{"compound": "SnSi3Ge4", "space_group": "Pm", "system": "neutral germanium-site vacancy (V_{Ge}) (next to 2 Ge and 2 Sn), 32-atom cell", "method": "LDA", "theoretical occupied-unoccupied gap [eV]": 0.000}